* Pt2Bi3Sb (0001) (R-3), 11.9 Å thick film: PET-OMat-S (machine-learned potential) surface energy σ 0.70 J m-2
* RuNi3 (100) (Pmmn), 6.2 Å thick film: PBEsol surface energy σ 2.38 J m-2
* Te2GeO6 (010) (P2_1/c), 6.9 Å thick film: r2SCAN (remark: doubtful: it includes the strain energy of another functional's geometry) surface energy σ 0.65 J m-2
* cadmium oxide (110) (F-43m), 7.1 Å thick film: PBE (remark: doubtful: it includes the strain energy of another functional's geometry) surface energy σ 0.74 J m-2; vs experiment: CdO (Fm-3m): mean surface energy 0.5 J/m² (rough surface enthalpy from heat of dissolution of powder, heat of solution calorimetry)